Computed values

Within DFT (r2SCAN), InNi5As (P4/mmm, tetragonal) is found to have a C11 of 244 GPa, a C12 of 143 GPa, a C13 of 137 GPa, a C33 of 255 GPa, a C44 of 82.0 GPa and a C66 of 87.9 GPa.
InCuSrTe3 (P2_1/m, monoclinic) was studied in r2SCAN+rVV10, where its C44 equals 20.0 GPa, its C55 equals 22.5 GPa, its C66 equals 28.6 GPa, its C15 equals 2.8 GPa, its C25 equals 1.9 GPa and its C35 equals 2.2 GPa.
Within r2SCAN+rVV10, Rb2CuVS4 (Fddd) is found to have a C11 of 89.6 GPa, a C12 of 18.8 GPa, a C13 of 10.9 GPa, a C22 of 33.1 GPa, a C23 of 13.3 GPa and a C33 of 34.9 GPa.
Within r2SCAN+rVV10, In3Sc2YTe6 (C2/m, monoclinic) is found to have a C11 of 66.5 GPa, a C12 of 17.3 GPa, a C13 of 23.0 GPa, a C22 of 66.9 GPa, a C23 of 22.9 GPa and a C33 of 58.0 GPa.
TaCuO3F (P-1, triclinic) was studied in DFT (r2SCAN), where its C11 equals 227 GPa, its C12 equals 54.6 GPa, its C13 equals 81.7 GPa, its C22 equals 172 GPa, its C23 equals 75.6 GPa and its C33 equals 306 GPa.
Within r2SCAN+U, VSr3Si2O8 (P-3m1, trigonal) is found to have a C11 of 191 GPa, a C12 of 63.9 GPa, a C13 of 56.9 GPa, a C33 of 260 GPa, a C44 of 62.5 GPa and a C14 of -18.0 GPa.
W4VNb5 (P4/mmm, tetragonal) was studied in DFT (r2SCAN), where its C11 equals 343 GPa, its C12 equals 139 GPa, its C13 equals 147 GPa, its C33 equals 314 GPa, its C44 equals 45.3 GPa and its C66 equals 54.6 GPa.
Sc5Pt9Si7 (P-6) was studied in DFT (r2SCAN), where its C11 equals 297 GPa, its C12 equals 125 GPa, its C13 equals 125 GPa, its C33 equals 253 GPa and its C44 equals 85.7 GPa.
iridium diboride (Pmmn, orthorhombic) was studied in DFT (r2SCAN), where its C11 equals 374 GPa, its C12 equals 248 GPa, its C13 equals 150 GPa, its C22 equals 439 GPa, its C23 equals 171 GPa and its C33 equals 709 GPa.
Within DFT (r2SCAN), Nb2Ti3Zr2 (C2/m, monoclinic) is found to have a C11 of 131 GPa, a C12 of 95.7 GPa, a C13 of 98.4 GPa, a C22 of 135 GPa, a C23 of 87.5 GPa and a C33 of 136 GPa.
tin(II) sulfate (P-1, triclinic) was studied in r2SCAN+rVV10, where its C44 equals 8.4 GPa, its C55 equals 12.3 GPa, its C66 equals 22.2 GPa, its C14 equals -2.3 GPa, its C15 equals 9.4 GPa and its C16 equals -1.5 GPa.
VAu2 (Immm) was studied in DFT (r2SCAN), where its C11 equals 152 GPa, its C12 equals 149 GPa, its C13 equals 104 GPa, its C22 equals 172 GPa, its C23 equals 115 GPa and its C33 equals 237 GPa.